Formula; Symmetry; Method; Theoretical minimum vertical gap between the valence and conduction bands [eV]
CdSb2O6; P-31m, no. 162; HSE06; 3.84
Ag2SrSiS4; I-42m, no. 121; HSE06; 2.34